First-principles data

1. t-HfO2:La (P42/nmc) with 6.25% La on the cation sublattice and 1.56% charge-compensating V_O on the O sublattice, σ = 0, single SQS configuration, Hf30La2O63: DFT-LDA (remark: not checked against measurements; the tetragonal cell is distorted, and is tetragonal only on average) smallest pseudocubic lattice constant 5.065 angstrom, middle pseudocubic lattice parameter 5.068 angstrom, max(a_pc, b_pc, c_pc) 5.095 angstrom
2. [Al(NMe2)3]2 adsorbed on bare Cu(111), adsorbed without dissociation, 0.67/nm²: r²SCAN+rVV10 sum of the net atomic Bader charges over the adsorbate 0.07 e, work function change upon adsorption -1.48 eV
3. cubic-derived (Fm-3m) ZrO2 (100) film with 4 layers of metal ions and vacuum on both sides, clean slab: r²SCAN+rVV10 (remark: not checked against measurements; the film left that phase as it relaxed, and what it became depends on the search) mean metal–ligand bond distance ⟨d⟩ in metal layer 1 numbered from the surface and averaged over the two faces 2.050 angstrom, mean metal–ligand bond distance ⟨d⟩ in metal layer 2 numbered from the surface and averaged over the two faces 2.104 angstrom
4. pristine (0001) facet of Ru, ordered monolayer of the carboxylic acid C5H10O2 (R-COOH → RCOO* + ½ H2, R = butyl), grafting density 3.97 molecules/nm², 1 per simulation cell: rev-vdW-DF2 (remark: this kind of calculation missed its lab check; such tilts were far too large) inclination of the molecular tails to the surface normal 54 degrees
5. cleavage of the Sn–O bond by aqueous F⁻ in the Sn(OH)3-OSn(OH)3 cluster model of SnO2, plus 4 explicit H2O, etchant conc. 1 M, route beginning with attachment of the incoming group to the metal: LC-ωPBE-D3(BJ)/SMD//B3LYP-D4 (remark: this method missed its lab check; the change with temperature is unreliable; the metal has fewer neighbors than in many solids, so may react far more easily than its film; the metal may hold too few waters; ωB97M-V's barriers on metals are below measured ones; forms with a further bridge, which can be much lower, were left out) common logarithm of the transition-state theory (TST) rate per bond per second in 1 molar etchant at 80 °C 5.0
6. Ge–H bond scission by HF2⁻(aq) in the Ge(GeH3)F2-H cluster model of germanium, extra explicit waters: 3, etchant: 1 M, mechanism: associative: ωB97M-V/SMD//B3LYP-D4 (remark: this method missed its lab check; the change with temperature is unreliable; ωB97M-V's barriers for Ge and SiGe are far above those from measured etch rates) ΔG‡ at 80 °C (maximum rise in G from the reactants or any prior minimum) 119.1 kJ/mol, common logarithm of the transition-state theory (TST) rate per bond per second in 1 molar etchant at 80 °C -4.7
7. HF2⁻ attack on Si(GeH3)2(OH)–H (molecular model of SiGe) in water with rupture of the Si–H bond, extra explicit waters: 3, etchant: 1 M, mechanism: associative: r²SCAN-D4/SMD//B3LYP-D4 (remark: this method missed its lab check) ΔG(separated reactants → reactant complex) at 25 °C 11.5 kJ/mol, ΔG of TS1 for Si-F bond formation at 25 °C with respect to the separate reactants 43.2 kJ/mol, ΔG(INT) vs. separated reactants (adduct, 25 °C) 34.2 kJ/mol, G_rel of TS2 (Si-H scission, 2 H transfers, T = 25 °C, isolated reactants as zero) 47.2 kJ/mol, free energy of the product complex with respect to the isolated reactants at 25 °C -70.1 kJ/mol
8. beta-Si3N4, sulfur-for-nitrogen substitution (SN), charge +1, C3h symmetry, atom: the defect's S, with 3 Si as neighbours: r2SCAN meta-GGA on-site force constant along the stiffest axis (all other atoms fixed) 29.7 eV/Å², intermediate principal value of the onsite force-constant tensor Φ_ii (all other atoms clamped) 29.7 eV/Å², on-site force constant along the softest direction (all other atoms fixed) 6.96 eV/Å²
9. reaction Rh(EtCp)(cod)* → Rh(EtCp)* + cod* on Rh(111), cod: 1,5-cyclooctadiene: harmonic transition-state theory on RPBE//rev-vdW-DF2 (remark: DFT didn't follow the whole path) log10 of the reverse reaction rate per site in s⁻¹ at unit coverages and 300 °C -7.6, log10 of the reaction probability per gas-surface collision at 300 °C -23.1
10. CH3C(N)NH2 adsorbed on Co(0001): optB88-vdW//rev-vdW-DF2 (remark: the same calculation in rev-vdW-DF2 missed its lab check) ΔE_f (vs. CH4(g), NH3(g), H2(g)) 1.20 eV
11. aqueous oxidation of the Si-H bond of SiH(SiH3)2-H (a cluster model of silicon) by H2O2 with HCl, 1 mol dm⁻³ preassociated etchant, 3 further water molecules treated explicitly, oxidation in one elementary step: ωB97M-V/C-PCM//B3LYP-D4 (remark: this method missed its lab check; probably too high, as this functional overestimates saddles with a long O-O bond) Gibbs energy of the transition state relative to the separated reactants (Si-O forms, H-O forms, Si-H breaks, O-O breaks and H transfer, 25 °C) 139.6 kJ/mol
12. Cl/Ge(001)-(2×1), Cl-covered everywhere but the reaction site, reaction SiH2Cl2(g) → SiH2Cl* + Cl* (dissociative adsorption) at the two atoms of one dimer (bare Ge and bare Ge), in-plane supercell area 2.56 nm²: r²SCAN+rVV10 R(Si-Ge) in the transition-state geometry, new bond 2.73 angstrom, R(Cl-Ge) in the transition-state geometry, new bond 2.31 angstrom, TS bond length of the Si–Cl bond that is cleaved 2.43 angstrom, lower bound on the magnitude of the imaginary frequency at the transition state 164 1/cm
13. wurtzite AlN, boron-for-aluminum substitution (BAl), charge +1, spin 1/2, about Cs symmetry, nucleus: N with 4 Al at 1.88 to 1.91 Å, 2.91 Å from the atom with the most spin, mean of 2 alike: HSE06 hybrid DFT ¹⁴N HFC principal value A_ii (lowest in magnitude) 1.21 MHz, ¹⁴N principal hyperfine coupling constant (middle by magnitude) 1.23 MHz, ¹⁴N hyperfine A-tensor eigenvalue with the largest absolute value 7.99 MHz, core-polarization contribution to the ¹⁴N isotropic hyperfine coupling constant -2.08 MHz
14. Si-O bond breaking by H2F3⁻(aq) in SiO2 modeled as a Si(OSiH3)F2-OSiH3 cluster, extra explicit waters: 3, etchant: 1 M, mechanism: associative: ωB97M-V/SMD//B3LYP-D4 (remark: this method missed its lab check; the change with temperature is unreliable) ΔG‡ at 80 °C (maximum rise in G from the reactants or any prior minimum) 44.1 kJ/mol, common logarithm of the transition-state theory (TST) rate per bond per second in 1 molar etchant at 80 °C 6.3
15. a 3-atom Ru cluster on Pt(111), unreacted with the surface: r²SCAN+rVV10 (remark: this method missed its lab check; the program warned about an electronic state; the heaped form may be barely stable, or a saddle; its magnetic state differs between methods) energy of the heaped or upright form less the flat-lying form 1.87 eV
16. In2O3 (Ia-3) with Sn on 6.25% of the In sites (1.9×10²¹ cm⁻³), periodic array of neutral dopants, site beside 6 O, at the undoped r2SCAN lattice, site symmetry -3, no spin-orbit coupling: HSE06 on r²SCAN geometries (remark: not checked against measurements; another form is close in energy, and other methods may prefer it) E_F − E_C (undoped host with the same number of electrons in jellium) 1.774 eV
17. Ta3B2 [No. 127]: PBEsol + Boltzmann transport (remark: the same calculation in r2SCAN missed its lab check) EMFP at 295 K, ∥ a (ρλ product / phonon-limited resistivity) 16.6 nm, electron mean free path λ along c at 295 K, from the ρλ product and the phonon-limited resistivity 18.0 nm, current-weighted electron mean free path along the a axis at 295 K 18.2 nm, current-weighted electron mean free path along the c axis at 295 K 18.9 nm
18. a-SiOC (9 at.% C, H-free, Si42C10O64 supercell), reaction Si-O + HCl → Si-Cl + H-O of one molecule with one Si-O bond, post-reaction structure for a 1.63 Å scissile bond chosen as representative, where the attacked silicon had 4 O ligands and the leaving oxygen bound 2 Si at 134° to the bond: r²SCAN+rVV10 (remark: the glass is a bond-switching model; the attacked bond doesn't fully break) QTAIM charge of the attacked Si center 3.19 e, AIM charge on the departing oxygen atom -1.52 e, net atomic charge of the molecule's Cl from Bader analysis -0.75 e, Bader charge on the transferred H atom 0.68 e
19. amorphous 3:1:1 indium-gallium-zinc oxide, O atom (bonded to 3 In; to 3 In and 1 Ga without the defect; 1.75 Å from the defect) at interstitial H (charge -1; as a hydroxyl; nearest metals Ga at 2.5 Å, In at 2.7 Å, In at 3.0 Å, In at 3.0 Å and In at 3.3 Å): r2SCAN meta-GGA (remark: not checked against measurements; a learned potential made the glass; it may ionize in a larger cell; metals trap two of the electrons, and in HSE06 such forms are almost never as stable as charge +1; includes a lasting rearrangement of the glass; without the cell's charged background, about 0.2 eV higher per unit of positive charge; with the core hole its sign may differ) initial-state O 1s core-level shift (CLS) from the mean O binding energy in the defect-free film -0.15 eV, initial-state chemical shift of the O 1s XPS binding energy from the same atom's defect-free value -0.93 eV
20. CuAl2 [No. 140], pair of carbon and nitrogen interstitials, theta-phase crystal structure, 96 atomic sites per supercell: RPBE on rescaled r²SCAN geometries (remark: not checked against measurements; only an order of magnitude, with no vibrational entropy) log10 of the equilibrium association constant K = [XY]/([X][Y]) in dilute solution at 100 °C (pair and free-solute concentrations per host atom) 4.0, log10 of the equilibrium association constant K = [XY]/([X][Y]) in dilute solution at 400 °C (pair and free-solute concentrations per host atom) 2.7
21. H atom transfer from adsorbed CH3OH to the Si-terminated NiSi2(111) surface, leaving CH2OH*: r²SCAN+rVV10//rev-vdW-DF2 (remark: the same calculation in rev-vdW-DF2 missed its lab check) intrinsic activation energy of the surface step, from the adsorbed reactant 1.76 eV, saddle-point energy with respect to the gaseous reactant 1.16 eV
22. bare Mo(110), inhibitor layer of methanesulfonic acid (bound by MeSO3H → CH3SO3* + ½ H2), 1.54 nm² cell: rev-vdW-DF2//r²SCAN+rVV10 (remark: r2SCAN+rVV10 missed its lab check on layers' densities and losses) reaction energy per newly adsorbed molecule as the surface density rises from 3.9 to 4.6 molecules/nm² -2.18 eV, reaction energy per newly adsorbed molecule as the surface density rises from 4.6 to 5.2 molecules/nm² -1.79 eV, reaction energy per newly adsorbed molecule as the surface density rises from 5.2 to 5.9 molecules/nm² -1.20 eV, reaction energy per newly adsorbed molecule as the surface density rises from 5.9 to 6.5 molecules/nm² 1.36 eV
23. alpha-Al2O3 [R-3c], N on O's site next to N on O's site, charge +2, spin 1, about C1 symmetry, nucleus: Al with 5 O at 1.84 to 1.97 Å and 1 N at 2.05 Å, 2.05 Å from the atom with the most spin: HSE06 hybrid DFT (remark: the isotropic part lacks core polarization) smallest-magnitude principal value of the ²⁷Al hyperfine tensor 17.0 MHz, aluminum-27 A-tensor principal value ranked second by magnitude 17.3 MHz, ²⁷Al principal hyperfine constant A_ii (largest in magnitude) 28.5 MHz
24. 4H-SiC [No. 186], boron interstitial (B_i), 4H polytype, charge 0, spin 1/2, about Cs symmetry, nucleus: C with 1 B at 1.39 Å and 2 Si at 1.77 Å, with the most spin: HSE06 hybrid DFT (remark: this charge is never the stable one) A(¹³C) principal value (smallest in magnitude) 16.5 MHz, intermediate-magnitude principal value of the ¹³C hyperfine tensor 17.4 MHz, largest-magnitude principal value of the ¹³C hyperfine tensor 150 MHz, core-polarization correction to the ¹³C Fermi-contact hyperfine coupling -51.2 MHz
25. α-quartz SiO2 [P3221], Fe on Si's site, net spin 4 μB at charge 0 and 5 μB at charge -1, in a metastable form at charge -1: HSE06 hybrid DFT generalized coordinate change ΔQ, charge states 0/-1 2.87 amu^½ Å, maximum atomic displacement between charge states 0 and -1 0.29 angstrom
26. Y,Nb-codoped polar orthorhombic ZrO2 (Pca2₁) with 6.25% Y and 6.25% Nb on the cation sites, zero stress, single Zr28Y2Nb2O64 SQS, single domain, axis 1 ∥ long axis, axis 3 ∥ P (fluorite reference): DFT-LDA (remark: not checked against measurements) elastic stiffness coefficient c11 (Voigt notation) 390 GPa, elastic stiffness coefficient c22 (Voigt notation) 386 GPa, elastic stiffness coefficient c33 (Voigt notation) 364 GPa, elastic stiffness coefficient c23 (Voigt notation) 131 GPa, elastic stiffness coefficient c13 (Voigt notation) 126 GPa, elastic stiffness coefficient c12 (Voigt notation) 161 GPa
27. CoSi2 [Fm-3m], randomly placed C atoms on Si sites, 2.9 per 100 lattice sites, or 4% of the Si sites: DFT (PBEsol) (remark: many defects may have changed form on relaxing) N(E_F) 0.32 states/(eV atom)
28. gaseous La(iPr)3: PBE0-D3(BJ) dipole moment 0.44 D, E_HOMO -5.17 eV, computed HOMO-LUMO energy gap 4.37 eV, E_ZPVE 710.9 kJ/mol, standard molar entropy at 298 K 536 J/(mol K), harmonic wavenumber of the strongest infrared band 2981 1/cm
29. amorphous HfO2 with a surface OH density of 6.7 nm⁻², C atom (bonded to 2 H, N and C; one of 2 alike) of intact adsorbed trimethyl(pyrrolidino)silane, surface coverage 0.84 nm⁻²: PBEsol ΔSCF on r²SCAN+rVV10 geometries (remark: not checked against measurements; one small patch, and a learned potential made the glass) core-level C 1s binding-energy shift (relative to C bonded to 2 H, N and C in gaseous SiMe3(NC4H8)) -1.19 eV
30. Ca-substituted perovskite SrTiO3 (4 Ca on Sr sites per 8 formula units), one special quasirandom structure, (110) film biaxially strained by 0%, Pm phase, pseudocubic a ≤ b: DFT-LDA (remark: not checked against measurements; the perovskite cell's tilts and polarity may come from its cation order; for one orientation of the dopants; the cell is polar, so this may be a frozen ferroelectric's response; omits the quantum motion that keeps real SrTiO3 non-polar; includes local shifts around the defects) ionic polarization calculated from formal charges 25.4 μC/cm²
31. indium-doped wurtzite GaN (33.3% of cation sites), biaxially strained (-1%) (0001) film, single Ga32In16N48 SQS, coherent polarization reversal through the layered hexagonal phase: DFT-LDA (remark: not checked against measurements) energy barrier to polarisation reversal, ΔE_b 573.0 meV per formula unit, relative energy of the reversed state (initial state = 0, dopants not redistributed) 0.1 meV per formula unit, P_s = ΔP/2 along the c axis 130.8 μC/cm²
32. Ti(C6H4O2)(OH)3(H2O)⁻ (aq), distorted octahedral, singlet, ligand bound by 2 phenolic O; ligand, in any protonation state: catecholate: B3LYP-D4/C-PCM with no outer waters shortest bond length from Ti to the ligand's phenolic O 1.979 Å, longest bond length from Ti to the ligand's phenolic O 2.016 Å, shortest bond distance r(Ti–OH) 1.874 angstrom, Ti–OH bond length (max) 1.886 angstrom, d(Ti–OH2) 2.372 angstrom